| compound | space group | functional | ΔE$_{f}$ [eV atom⁻¹] |
|---|---|---|---|
| LiSbS | No. 129 | HSE06+D3 | -0.81 |
| InAsSe | P3m1 | DFT-r2SCAN | -0.39 |
| Pd$_{3}$LaO$_{4}$ | No. 223 | DFT-r2SCAN | -1.55 |
| Ir$_{2}$TaMg | No. 139 | DFT-r2SCAN | -0.68 |